First-principles data

An O atom (bonded to 4 In; 2.96 Å from the defect) at interstitial H (charge -1; as H on metal; nearest metals Ga at 1.6 Å, In at 2.3 Å, Zn at 2.7 Å, In at 2.8 Å and In at 3.3 Å) in amorphous 3:2:1 indium-gallium-zinc oxide was studied in HSE06 on r2SCAN geometries (remark: such values missed their lab check; a learned potential made the glass; usually not the lowest form at this charge), where its oxygen-17 quadrupolar coupling C_Q equals -1.55 MHz. An O atom (bonded to 3 Ga; 2.77 Å from the defect) at an O vacancy holding one H (charge -1; as H on metal; the missing O was bonded to 3 Ga; nearest metals Ga at 1.5 Å, Ga at 1.7 Å, Ga at 2.1 Å, Zn at 3.6 Å and Ga at 3.6 Å) in amorphous ternary oxide containing gallium and zinc in a mole ratio of 2 to 1 was studied in r²SCAN (remark: such values missed their lab check; a learned potential made the glass; metals trap two of the electrons), where its oxygen-17 quadrupolar coupling C_Q equals 6.86 MHz and its EFG asymmetry parameter η equals 0.04. An O atom (bonded to 1 In and 2 Ga; 3.73 Å from the defect) at an O vacancy holding two H (charge +2; as one H on metal and a hydroxyl; the missing O was bonded to 3 Ga; nearest metals Ga at 2.0 Å, Ga at 2.1 Å, Ga at 2.3 Å, Ga at 2.8 Å and Ga at 3.1 Å) in amorphous ternary oxide containing indium and gallium in a mole ratio of 1 to 2 was studied in HSE06 on r2SCAN geometries (remark: such values missed their lab check; a learned potential made the glass), where its oxygen-17 quadrupolar coupling C_Q equals 5.37 MHz. An O atom (bonded to 1 Ga and 2 Zn; 3.56 Å from the defect) at an O vacancy holding one H (charge +1; as H on metal; the missing O was bonded to 3 Ga; nearest metals Ga at 1.8 Å, Ga at 2.3 Å, Ga at 3.1 Å, Zn at 3.1 Å and Ga at 3.5 Å) in amorphous Ga-Zn oxide (Ga:Zn = 5:1) was studied in HSE06 on r2SCAN geometries (remark: such values missed their lab check; a learned potential made the glass; the sign means little, as η is near 1), where its oxygen-17 quadrupolar coupling C_Q equals 5.22 MHz. An O atom (bonded to 3 Ga at 1.84 to 2.04 Å) in amorphous 1:4:1 indium-gallium-zinc oxide (sample 3, generated by quenching, no defect introduced) was studied in r2SCAN with semicore states (remark: such values missed their lab check; a learned potential made the glass), where its oxygen-17 quadrupolar coupling C_Q equals 4.50 MHz. Within LAK on r2SCAN geometries, an O atom (bonded to 3 In and 1 Zn; 2.67 Å from the defect) at an O vacancy with one H 2.6 Å away (charge -1; as H on metal; the missing O was bonded to 2 In and 1 Zn; the metals nearest to the vacant site are In at 1.5 Å, In at 1.9 Å, Zn at 3.3 Å, Zn at 3.4 Å and Zn at 3.5 Å) in low-density a-InGaZnO4 (ρ = 5.53 g/cm³) (remark: such values missed their lab check; a learned potential made the glass; the structure isn't a minimum in HSE06; metals trap two of the electrons, and in HSE06 such forms are almost never as stable as charge +1) is found to have an oxygen-17 quadrupolar coupling C_Q of 2.06 MHz. Within r2SCAN with semicore states, an O atom (bonded to 3 In and 1 Ga at 1.91 to 2.30 Å) in amorphous ternary oxide containing indium and gallium in a mole ratio of 2 to 1 (sample 6, generated by quenching, no defect introduced) (remark: such values missed their lab check; a learned potential made the glass) is found to have an oxygen-17 quadrupolar coupling C_Q of -2.25 MHz. An O atom (bonded to 3 In and 1 Zn; 3.67 Å from the defect) at an O vacancy (charge 0; the missing O was bonded to 2 In and 2 Zn; nearest metals In at 1.7 Å, Zn at 2.1 Å, Zn at 2.4 Å, In at 2.6 Å and Zn at 3.2 Å) in amorphous ternary oxide containing indium and zinc in a mole ratio of 1 to 2 was studied in r²SCAN (remark: such values missed their lab check; a learned potential made the glass; it may ionize in a larger cell), where its oxygen-17 quadrupolar coupling C_Q equals -2.67 MHz and its EFG asymmetry parameter η equals 0.82. Within LAK on r2SCAN geometries, an O atom (bonded to 2 In, 1 Ga and 1 Zn at 1.98 to 2.21 Å) in amorphous 2:3:1 indium-gallium-zinc oxide (sample 8, generated by quenching, no defect introduced) (remark: such values missed their lab check; a learned potential made the glass) is found to have an oxygen-17 quadrupolar coupling C_Q of -2.60 MHz.